rev-vdW-DF2 on r2SCAN+rVV10 geometries gives the reaction Si-O + NH3 → Si-NH2 + H-O of one molecule with one Si-O bond in a-MgSiO<sub>3</sub> (mean over 3 typical bonds) (remark: barely checked against measurements; a learned potential made the glass; probably about 0.2 eV too low, to judge by coupled cluster on molecules; the search is unsure in glasses with a metal; at some sites the attacked bond doesn't fully break; includes the molecule's move from another atom, where it may react more easily) an activation barrier (from the molecule's lowest state beside the bond) of 2.23 eV.
RPBE ΔSCF on r2SCAN+rVV10 geometries gives a Hf atom (bonded to 4 I, and to O and 2 Ru of the surface) of intact adsorbed HfI4 on 0.25 ML O(hcp)/Ru(0001)-(2×2) (coverage 0.99 per nm²) (remark: its lab check passed, but had no case like this; partly dissociated, with a bond stretched by over 18%; its calibration, in a metal, may not carry over; a bond of the surface opens; less sure for a transition metal in a compound) a core-level Hf 4f7/2 binding energy (from the Fermi level, calibrated to one measured line) of 15.42 eV.
ωB97M-V//PBE0-D3(BJ) gives the gas-phase reaction Mo(NtBu)2(StBu)2 + H2 → Mo(NtBu)2H(StBu) + tBuSH (remark: not checked against measurements) an activation enthalpy at 298 K (one step, from separated reactants) of 131.7 kJ/mol, a Gibbs energy of activation at 298 K and 1 bar (one step, from separated reactants) of 166 kJ/mol, a Gibbs energy of activation at 500 K and 1 bar (one step, from separated reactants) of 190 kJ/mol and a Gibbs energy of activation at 700 K and 1 bar (one step, from separated reactants) of 215 kJ/mol.
r2SCAN on r2SCAN+rVV10 geometries predicts that an N atom (in C6H18HfN3; bonded to 2 C and Hf; one of 3 alike) of the adsorbed product of the step O-H* + Hf(NMe2)4 → O-Hf(NMe2)3* + HNMe2 on Ge(100)-(2×1), with one OH and one H on each dimer, and every OH on the same side of the row (coverage 0.78 per nm²) (remark: the product may have lower forms) has a Bader charge of N (ground state) of -1.30 e, a Bader charge of N (with the core hole, counting its charge) of -1.20 e, an adsorbate's gain of Bader electrons with the core hole (which overstates the charge transfer) of 0.14 and a range of the initial-state N 1s shifts over the like atoms (highest less lowest) of 0.18 eV.
DFT-r2SCAN predicts that magnesium on an aluminum site at an antiphase domain boundary lying on (110) in RhAl [Pm-3m, cubic] (with a shift of 1/2[1-11], after sliding sideways from the ideal structure) has a Bader charge of Mg (on the site nearest the fault plane) of 1.60 e, a distance from Mg to its nearest atom (on the site nearest the fault plane) of 2.627 Å, a Bader charge of Mg (far from the fault) of 1.62 e, a distance from Mg to its nearest atom (far from the fault) of 2.623 Å and a relaxation volume (far from the fault) of 1.7 Å³.
optB88-vdW//rev-vdW-DF2 predicts that the reaction Al(C2H5)3* → Al(C2H5)2* + C2H5* on Al/Ni-terminated NiAl(110) precovered with 6.4 CO per nm² (0.94 nm² cell) (remark: the same calculation in rev-vdW-DF2 missed its lab check on clean surfaces' barriers; the saddle has no imaginary mode on a rigid slab; it binds differently on the clean surface) has an energy of the transition state less that on the clean surface, both relative to the gas of 0.39 eV.
PBEsol (partly with r2SCAN force constants) + T-matrix and Boltzmann transport predicts that V on Zn's site in ZnInGaO4 [R3m] (ordered model, charge +3, no free-carrier scattering, 1e20 defects/cm³) (remark: the same calculation in r2SCAN missed its lab check on dopants that give free carriers; the real, disordered material conducts heat much less well) has a mean phonon-defect scattering rate from the mass change alone (0.5 THz) of 0.00027 ns⁻¹, a mean phonon-defect scattering rate from the mass change alone (1 THz) of 0.0046 ns⁻¹, a mean phonon-defect scattering rate from the mass change alone (1.5 THz) of 0.025 ns⁻¹, a mean phonon-defect scattering rate from the mass change alone (2 THz) of 0.11 ns⁻¹, a mean phonon-defect scattering rate from the mass change alone (3 THz) of 1.8 ns⁻¹ and a mean phonon-defect scattering rate from the mass change alone (4 THz) of 5.4 ns⁻¹.
DFT-r2SCAN predicts that the (3,3) stacking fault on (0001) in SiC [P6<sub>3</sub>mc, hexagonal] (4H polytype, Zhdanov numbers counted towards the Si face) has an expansion normal to the fault of -0.008 Å and a step in an electron's potential energy across the fault (going towards the cation face) of -0.127 eV.
r2SCAN+rVV10 predicts that InMe3 adsorbed on Si(111), with one Cl on each top Si atom (coverage 0.87 per nm², intact) (remark: at best metastable, as a reacted form is lower in r2SCAN+rVV10) has a deformation energy of the surface of 0.00 eV, a deformation energy of the adsorbate of 0.01 eV, an interaction energy of the deformed adsorbate and surface of -0.46 eV and a nonlocal dispersion term of the adsorption energy of -0.28 eV.
ωB97M-V//ωB97X-D3(BJ) gives the gas-phase ion-pair formation e⁻ + FeI(CO)3 → FeI(CO)2⁻ + CO⁺ + e⁻ (remark: not checked against measurements; the double hybrid and the other functionals disagree; a ground state's spin is unsure; spin-contaminated) a thermochemical threshold energy at 0 K of 12.87 eV.
DFT (LDA) predicts that wurtzite AlN co-doped with B (8.33% of cation sites) and Lu (8.33% of cation sites) (stress-free, one quasi-random Al40B4Lu4N48 cell) has a static permittivity perpendicular to c (at fixed strain) of 9.17 and a static permittivity along c (at fixed strain) of 10.79.
r2SCAN+rVV10 predicts that the reaction C4H9S* → C4H8 + S* + H* at a full inhibitor layer of butanethiol (bound by BuSH + OH* → C4H9S* + H2O; 3.3 per nm²) on amorphous HfO<sub>2</sub> with 6.7 OH/nm² (1.19 nm² cell) (remark: this method missed its lab check on layers' densities and losses; one patch of a glass that a learned potential made) has an activation barrier of 2.10 eV, a reaction energy (to the adsorbed products) of 1.08 eV, a reaction energy (to the separated products) of 1.79 eV and a desorption energy of the gaseous product of 0.71 eV.
DFT-r2SCAN predicts that the 90° 1/3⟨1-100⟩ partial dislocation on the basal plane in ZnO [P6<sub>3</sub>mc, hexagonal] (Burgers vector 1/3⟨1-100⟩, line along ⟨11-20⟩, glide plane (0001), core structure: glide set, unreconstructed, dipole array with cores 15 Å apart) (remark: this method missed its lab check; the cell has little or no gap, so it may not be converged) has a core energy above that of the lowest structure in r2SCAN (mean of the O and Zn cores) of 0.018 eV/Å.
ωB97M-V//ωB97X-D3(BJ) gives the polar dissociation of an isolated ZnHI molecule to ZnH⁺ and I⁻ by electron impact (remark: not checked against measurements) a thermochemical threshold energy at 0 K of 8.25 eV.
PBE0-D3(BJ) on r2SCAN+rVV10 geometries gives the reaction Si-N + H2S → Si-SH + H-N of one molecule with one Si-N bond in hydrogenated amorphous silicon nitride (a-SiN:H, 20 at.% H, Si<sub>44</sub>N<sub>62</sub>H<sub>26</sub> supercell) (at one 1.75 Å bond picked as typical, with the attacked Si bonded to 4 N, and the leaving N to 3 Si at angles of 112° and 124° to the bond) (remark: not checked against measurements; the glass is a bond-switching model) an energy of the molecule beside the bond before it reacts (relative to the free gas and the empty glass) of 0.55 eV.
r2SCAN-D4//ωB97X-D3(BJ) predicts that the gas-phase ligand exchange Ir(hfac)(CO)2 + AlH3 → IrH(CO)2 + AlH2(hfac) (hfac: hexafluoroacetylacetonate) (remark: not checked against measurements) has a transition-state enthalpy at 298 K (relative to the separated reactants, singlet path, step 2 of 2) of -116.0 kJ/mol.
rev-vdW-DF2 gives a 5-atom Cu cluster on bare bixbyite In2O3(111) (lowest form found, unreacted with the surface) (remark: the same calculation in r2SCAN+rVV10 missed its lab check; rests on an intact structure that is metastable against reacting with the surface) an energy to split into adsorbed clusters of 3 and 2 atoms of 0.74 eV.
PBEsol ΔSCF on HSE06 geometries gives an As atom (bonded to 4 Ga at 2.38 to 2.44 Å; 2.2 Å into the GaAs from the interface) in a stack of HfO2 on Ga-terminated GaAs(001) (remark: atoms' shifts narrowly missed their lab check; one small model of the interface) a core-level As 3d binding-energy shift (relative to the mean line inside the GaAs) of -0.22 eV, an initial-state part of the As 3d shift (relative to the mean line inside the GaAs) of -0.33 eV and a final-state (screening) part of the As 3d shift (relative to the mean line inside the GaAs) of 0.11 eV.
DFT-HSE06 predicts that a B interstitial in beta-Si<sub>3</sub>N<sub>4</sub> [P6<sub>3</sub>/m, hexagonal] (in the lowest form on its migration path) (remark: a rival form or path lies close; not checked against measurements) has a lowest principal value of the elastic dipole (positive if it expands the crystal) (charge -1, Fermi level at the valence band top) of 1.7 eV, a middle principal value of the elastic dipole (positive if it expands the crystal) (charge -1, Fermi level at the valence band top) of 18.4 eV and a highest principal value of the elastic dipole (positive if it expands the crystal) (charge -1, Fermi level at the valence band top) of 33.0 eV.
DFT-r2SCAN gives an O atom (bonded to 1 In and 2 Ga at 1.85 to 2.20 Å) in amorphous mixed oxide of indium, gallium and zinc in the atomic proportions 1:2:1 (defect-free, quenched sample 4) (remark: such values missed their lab check; a learned potential made the glass; the sign means little, as η is near 1) a quadrupole coupling C_Q of ¹⁷O of 3.31 MHz and a field-gradient asymmetry η of 0.98.
PBEsol ΔSCF on r2SCAN+rVV10 geometries predicts that an O atom (in C2H2F3O2; bonded to H and C) of reacted CF3COOH (turned into C2H2F3O2 (with H from the slab, on Si)) on Si<sub>0.5</sub>Ge<sub>0.5</sub>(100)-2×1 with 1 ML of H (one on every dimer atom) (coverage 0.82 per nm²) (remark: one random arrangement of the alloy; other products may be lower) has a core-level O 1s binding energy (from the vacuum level of the adsorbate-free surface, calibrated to one measured line) of 537.96 eV.
r2SCAN+rVV10//rev-vdW-DF2 gives SiH<sub>2</sub>Br(ads) → SiHBr(ads) + H(ads) on TiSi(210) (Si termination, b < c < a setting) (remark: the same calculation in rev-vdW-DF2 missed its lab check) an activation barrier from the adsorbed reactant of 0.36 eV.
HSE06 on r2SCAN geometries predicts that a Ga atom (bonded to 4 O; 3.19 Å from the defect) at interstitial H (charge -1; as H on metal; nearest metals Zn at 1.6 Å, Zn at 1.7 Å, Zn at 2.9 Å, Ga at 3.2 Å and In at 3.5 Å) in amorphous mixed oxide of indium, gallium and zinc in the atomic proportions 1:1:4 (remark: such values missed their lab check; a learned potential made the glass; usually not the lowest form at this charge; includes a lasting rearrangement of the glass) has a quadrupole coupling C_Q of ⁷¹Ga of 20.4 MHz.
LAK on r2SCAN geometries gives an O atom (bonded to 3 Ga; 2.70 Å from the defect) at an O vacancy holding two H (charge 0; as two H on metals; the missing O was bonded to 1 In and 2 Ga; nearest metals Ga at 2.1 Å, Ga at 2.4 Å, In at 2.5 Å, Ga at 2.9 Å and Ga at 3.3 Å) in amorphous In-Ga-Zn oxide (In:Ga:Zn = 1:4:1) (remark: such values missed their lab check; a learned potential made the glass) a quadrupole coupling C_Q of ¹⁷O of 5.30 MHz.
HSE06 (relaxed in HSE06) predicts that V_O in a-In-Ga-O (In:Ga = 1:1) (180-atom sample no. 6) (remark: a learned potential made the glass; not checked against measurements; the RPA puts such levels lower in energy) has a transition level below conduction band (+2/0, between each charge's most stable site) of -0.32 eV.
ωB97X-D3(BJ) gives gaseous BH(NMe2)2⁺ (doublet, cation of: bis(dimethylamino)borane) a zero-point energy of 4.869 eV.
harmonic transition-state theory on optB88-vdW//rev-vdW-DF2 predicts that H loss from cyclo[CCHCHCHCH]* to the surface, giving cyclo[CCCHCHCH]* + H*, on Al/Sc-terminated Al<sub>3</sub>Sc(111) (remark: the same calculation in rev-vdW-DF2 missed its lab check on barriers) has a log10 of the forward rate constant in s⁻¹ (200 °C) of 0.7, a log10 of the forward rate constant in s⁻¹ (300 °C) of 2.8, a log10 of the forward rate constant in s⁻¹ (400 °C) of 4.3 and a log10 of the backward rate constant in s⁻¹ (300 °C, per site at unit coverages) of 0.8.
PBE0-D3(BJ)/SMD//B3LYP-D4 gives the Si(OH)<sub>2</sub>O(SiH<sub>2</sub>O) ring + OH⁻ reaction (aqueous, Si-O cleavage at Si(OH)<sub>2</sub>-O, strained SiO<sub>2</sub> cluster model) (3 further explicit waters, etchant at 1 mol/L, associative path) (remark: this method missed its lab check; in ωB97M-V/SMD it lies below a neighboring minimum, so is no barrier from that side) a Gibbs energy of the first transition state relative to the separated reactants (Si-O forms, 25 °C) of 10.3 kJ/mol and a Gibbs energy of the third transition state relative to the separated reactants (2 H transfers, 25 °C) of 3.0 kJ/mol.
RPBE predicts that V_O defect in the interface region of a-Al<sub>2</sub>O<sub>3</sub> on a-In<sub>3</sub>GaZn<sub>2</sub>O<sub>8</sub> (0.4 Å into the amorphous In3GaZn2O8 from interface 1, total charge 0, reaction: the O vacancy + H2 → 2 H on its cations) (remark: one path at one site in one model; not checked against measurements) has an energy of the initial state relative to the neutral site alone and H2 in the gas of 0.79 eV, an energy of the transition state relative to the neutral site alone and H2 in the gas of 1.48 eV and an energy of the final state relative to the neutral site alone and H2 in the gas of 0.51 eV.
DFT-r2SCAN gives a Zn atom (bonded to 4 O; 3.92 Å from the defect) at interstitial H (charge -1; as a hydroxyl; nearest metals In at 2.3 Å, In at 2.7 Å, Zn at 2.8 Å, In at 2.8 Å and Zn at 3.0 Å) in amorphous In-Zn mixed oxide with a molar In-to-Zn ratio of 1:1 (remark: not checked against measurements; a learned potential made the glass; it may ionize in a larger cell; metals trap two of the electrons, and in HSE06 such forms are almost never as stable as charge +1; includes a lasting rearrangement of the glass; without the cell's charged background, about 0.2 eV higher per unit of positive charge; with the core hole its sign may differ) an initial-state Zn 1s binding-energy shift (relative to its element's mean in the defect-free film) of 0.41 eV and an initial-state Zn 1s binding-energy shift (relative to the same atom without the defect) of 0.07 eV.
HSE06 on r2SCAN+rVV10 geometries gives wurtzite Al<sub>0.67</sub>Sc<sub>0.33</sub>N co-doped with Ca (4.17% of cation sites) and Si (4.17% of cation sites) (stress-free, one quasi-random Al28Sc16Si2Ca2N48 cell, lowest unconstrained path found for polarization reversal in 48 formula units) a calculated band gap (at the transition state) of 3.8 eV.
HSE06 on r2SCAN+rVV10 geometries gives wurtzite ZnO co-doped with Na (16.7% of cation sites) and Al (16.7% of cation sites) (stress-free, one quasi-random Zn32Na8Al8O48 cell) (remark: this method missed its lab check) a calculated band gap (counting any defect levels) of 2.2 eV.